DFT results

[HSE06] barium calcium osmium oxide BaCaOsO6 (space group No. 149): calculated least direct gap = 2.46 eV, calculated band gap with spin-orbit coupling = 2.38 eV, calculated least direct gap with spin-orbit coupling = 2.38 eV
[HSE06] CdCe2N2Te2 (space group No. 137): calculated least direct gap = 1.31 eV, calculated band gap with spin-orbit coupling = 0.99 eV, calculated least direct gap with spin-orbit coupling = 0.99 eV
[GW (G0W0@r2SCAN)] SrLu2O4 (space group Pnma): calculated least direct gap = 6.07 eV, quasiparticle weight at valence top = 0.78, quasiparticle weight at conduction bottom = 0.85, calculated band gap with spin-orbit coupling = 5.87 eV, calculated least direct gap with spin-orbit coupling = 5.87 eV
[HSE06] Be2Ge2As3P (space group C2): calculated least direct gap = 1.70 eV, calculated band gap with spin-orbit coupling = 1.25 eV
[HSE06] BaO7P2Sr (space group No. 62): calculated least direct gap = 6.99 eV, calculated band gap with spin-orbit coupling = 6.99 eV
[HSE06] rubidium potassium gallium chloride Rb2KGaCl6 (space group No. 164): calculated least direct gap = 4.77 eV, calculated band gap with spin-orbit coupling = 4.77 eV
[HSE06] BaFS2Sb (space group No. 2): calculated least direct gap = 2.58 eV, calculated band gap with spin-orbit coupling = 2.45 eV, calculated least direct gap with spin-orbit coupling = 2.55 eV
[HSE06] La4MnSi3O13 (space group P63): calculated least direct gap = 5.60 eV
[HSE06] rubidium copper scandium bromide Rb2CuScBr6 (space group No. 225): calculated least direct gap = 3.58 eV, calculated band gap with spin-orbit coupling = 3.47 eV
[r2SCAN] lithium samarium yttrium sulfide Li3SmY2S6 (space group No. 12) (remark: 4f levels left out): calculated least direct gap = 2.76 eV
[HSE06] RbCd(NO2)3 (space group R3): calculated least direct gap = 4.19 eV, calculated band gap with spin-orbit coupling = 4.18 eV
[HSE06] CoMoO6Te (space group No. 18): calculated least direct gap = 3.69 eV, calculated band gap with spin-orbit coupling = 3.46 eV
[GW (G0W0@r2SCAN)] CdLi2O4Si (space group No. 31): calculated least direct gap = 6.04 eV, quasiparticle weight at valence top = 0.79, quasiparticle weight at conduction bottom = 0.85, calculated band gap with spin-orbit coupling = 5.64 eV, calculated least direct gap with spin-orbit coupling = 6.04 eV
[HSE06] K3Sn(HF2)F6 (space group C2/c): calculated least direct gap = 7.81 eV, calculated band gap with spin-orbit coupling = 7.81 eV, calculated least direct gap with spin-orbit coupling = 7.81 eV
[HSE06] francium rubidium bromide Fr2RbBr3 (space group No. 164): calculated least direct gap = 5.15 eV, calculated band gap with spin-orbit coupling = 4.92 eV, calculated least direct gap with spin-orbit coupling = 4.94 eV
[HSE06] CdLa2O2Se2 (space group No. 137): calculated least direct gap = 3.03 eV, calculated band gap with spin-orbit coupling = 2.89 eV, calculated least direct gap with spin-orbit coupling = 2.89 eV [lab value: band gap = 3.3 eV (tetragonal, approximate)]
[HSE06] zinc nickel fluoride ZnNi2F6 (space group No. 136): calculated least direct gap = 6.02 eV
[r2SCAN] Al2GeO6Sr (space group No. 15): calculated least direct gap = 4.84 eV
[HSE06] Ba7Nb3O15 (space group P1): calculated least direct gap = 2.30 eV
[HSE06] strontium nitride iodide (space group No. 194): calculated least direct gap = 2.97 eV, calculated band gap with spin-orbit coupling = 2.82 eV, calculated least direct gap with spin-orbit coupling = 2.95 eV
[r2SCAN+rVV10] C15H9NO4 (space group P-1): calculated least direct gap = 1.70 eV
[HSE06] CdNiO6Te2 (space group No. 1): calculated least direct gap = 3.78 eV, calculated band gap with spin-orbit coupling = 3.76 eV
[r2SCAN+rVV10] Ca4AsSe2I (space group P2/m): calculated least direct gap = 0.86 eV, calculated band gap with spin-orbit coupling = 0.83 eV
[HSE06] AuBrI2Rb4 (space group No. 10): calculated least direct gap = 3.94 eV, calculated band gap with spin-orbit coupling = 3.87 eV, calculated least direct gap with spin-orbit coupling = 3.87 eV
[GW (G0W0@r2SCAN)] SrW2O6 (space group C2/m): calculated least direct gap = 1.74 eV, distance between the two spins' valence tops = 3.61 eV, distance between the two spins' conduction bottoms = 0.16 eV, quasiparticle weight at valence top = 0.72, quasiparticle weight at conduction bottom = 0.73
[HSE06] neodymium molybdenum oxide Nd2Mo4O15 (space group No. 2) (remark: 4f levels left out): calculated least direct gap = 3.89 eV
[r2SCAN] cesium thallium hafnium fluoride CsTlHfF6 (space group No. 149): calculated least direct gap = 5.69 eV, calculated band gap with spin-orbit coupling = 5.27 eV
[HSE06] Tl2BrCl (space group P4/mmm): calculated least direct gap = 2.70 eV, calculated band gap with spin-orbit coupling = 2.45 eV, calculated least direct gap with spin-orbit coupling = 2.45 eV
[HSE06] barium divanadate (space group No. 2): calculated least direct gap = 4.50 eV, calculated band gap with spin-orbit coupling = 4.47 eV
[HSE06] BLa3Se6 (space group No. 36): calculated least direct gap = 2.28 eV, calculated band gap with spin-orbit coupling = 2.25 eV
[HSE06] parahopeite (Zn3(PO4)2·4H2O): calculated least direct gap = 6.11 eV, calculated band gap with spin-orbit coupling = 6.01 eV
[HSE06] cesium zinc chromium sulfide Cs2ZnCrS4 (space group No. 70): calculated least direct gap = 2.45 eV